First-principles data

[SCAN+rVV10] VAuAg₂Se₄ [#111]: ΔHf = -0.3 eV/atom
[r²SCAN+D3(BJ)-ATM] VHfS₂Se₂ [#8]: ΔHf = -1.3 eV/atom
[optB88-vdW] K2LiAg3V2O8 [P-4] (remark: doubtful: it includes the strain energy of another functional's geometry): ΔHf = -2.0 eV/atom
[r2SCAN meta-GGA] Ir2RhCo3 [P3m1]: ΔHf = 0.1 eV/atom
[DFT (PBEsol)] LiAl5S4Se4 [P-42m]: ΔHf = -1.0 eV/atom
[PET-OMat-S (machine-learned potential)] Sn₃Rh₄Y₂Mg₂Si [#8]: ΔHf = -0.7 eV/atom
[DFT (PBEsol)] Pd₃LaGe [#74]: ΔHf = -0.7 eV/atom
[DFT (PBEsol)] CoNbTi₂Hf₃Sb₂ [#38]: ΔHf = -0.4 eV/atom
[DFT (PBEsol)] InAlPAs [Cm]: ΔHf = -0.3 eV/atom
[r2SCAN meta-GGA] BeNaP [#129]: ΔHf = -0.6 eV/atom
[PET-OMat-S (machine-learned potential)] Zn₃Zr₂ [#43]: ΔHf = -0.2 eV/atom
[DFT (PBEsol)] GaZnMg [#187]: ΔHf = -0.1 eV/atom
[HSE06 hybrid DFT] Ag4Hg2SiGeS8 [Pm]: ΔHf = -0.4 eV/atom
[DFT (PBEsol)] Y₄ZnC₂Bi [#187]: ΔHf = -0.4 eV/atom
[DFT (PBEsol)] Zr2GeSiO8 [P2/m]: ΔHf = -2.7 eV/atom
[DFT (PBEsol)] t-lanthanum orthovanadate: ΔHf = -3.0 eV/atom
[r²SCAN+SOC] Ti2TaGe6 [C222] (remark: doubtful: it includes the strain energy of another functional's geometry): ΔHf = -0.3 eV/atom
[OFR2] AlHf₂Si₂ [#71] (remark: doubtful: it includes the strain energy of another functional's geometry): ΔHf = -0.6 eV/atom
[r²SCAN+SOC] SrLa2S2F4 [I4/mmm]: ΔHf = -3.7 eV/atom
[PET-OMat-S (machine-learned potential)] CoMoGe [#62]: ΔHf = -0.2 eV/atom
[SevenNet-l3i5 (machine-learned potential)] Al₅Ir₄Nb [#123]: ΔHf = -0.8 eV/atom
[DFT (PBEsol)] SnCu₄ [#125]: ΔHf = 0.1 eV/atom
[PET-MAD-S 1.6 (machine-learned potential)] GaIn₃As₂Sb₂ [#12]: ΔHf = 0.0 eV/atom
[MACE-MPA-0 (machine-learned potential)] Li2Nb2Se3S [P3m1]: ΔHf = -1.1 eV/atom
[r2SCAN meta-GGA] Al₄AuSc₅ [#123]: ΔHf = -0.6 eV/atom
[r²SCAN+D3(BJ)] Cd₂MgCl₆ [#12], freestanding sheet, 1L: ΔHf = -1.6 eV/atom
[HSE06 hybrid DFT] FeW₃S₄ [#2] (remark: doubtful: it includes the strain energy of another functional's geometry): ΔHf = -0.5 eV/atom
[DFT (PBEsol)] ZnRu₂Cr [#123]: ΔHf = 0.0 eV/atom
[r2SCAN meta-GGA] GaNbO4 [P2/c]: ΔHf = -2.6 eV/atom
[DFT (PBEsol)] In₄AgCu₃ZrHf₃Mg₄ [#160]: ΔHf = -0.1 eV/atom
[optB86b-vdW] ZnSr₂PAs [#36] (remark: doubtful: it includes the strain energy of another functional's geometry): ΔHf = -1.0 eV/atom
[vdW-DF2] Ge₃As₂P [#12], freestanding sheet, 1L (remark: doubtful: it includes the strain energy of another functional's geometry): ΔHf = 0.1 eV/atom